{"formula": "MoTe2", "case": "sheet, +1% biaxial strain in its plane", "xc": "MACE-MPA-0 (machine-learned potential)", "lowest optical phonon at the zone centre (negative if imaginary) [cm⁻¹]": 109.8}
{"formula": "ZrHf₃S₆Se₂", "sg": "Pm, No. 6", "xc": "PBE+D3(BJ)", "lowest optical phonon at the zone centre (negative if imaginary) [cm⁻¹]": 25.98}
{"formula": "Sn₇MgO₈", "sg": "R3m, No. 160", "xc": "SevenNet-l3i5+D3(BJ) (machine-learned potential)", "lowest optical phonon at the zone centre (negative if imaginary) [cm⁻¹]": -27.74}
{"formula": "ordered Si₀.₅Ge₀.₅", "sg": "Ama2, No. 40", "case": "strained +4.5% in shear between [001] and [010]", "xc": "DFT (LDA)", "lowest optical phonon at the zone centre (negative if imaginary) [cm⁻¹]": 69.59}
{"formula": "Hg₆STe₅", "sg": "P4̄m2, No. 115", "xc": "PET-MAD-S 1.6 (machine-learned potential)", "lowest optical phonon at the zone centre (negative if imaginary) [cm⁻¹]": 17.85}
{"formula": "Ti₂Ni", "sg": "Fm3̄m, No. 225", "xc": "SevenNet-l3i5 (machine-learned potential)", "lowest optical phonon at the zone centre (negative if imaginary) [cm⁻¹]": 195.4}
{"formula": "ordered Ga₀.₅Al₀.₅As", "sg": "P3m1, No. 156", "xc": "DFT-PBEsol", "lowest optical phonon at the zone centre (negative if imaginary) [cm⁻¹]": 52.06}
{"formula": "niobium(V) oxide (Nb₂O₅)", "sg": "Pmmn, No. 59", "case": "+1% [001] uniaxial strain", "xc": "CHGNet 0.3.0 (machine-learned potential)", "lowest optical phonon at the zone centre (negative if imaginary) [cm⁻¹]": 18.63}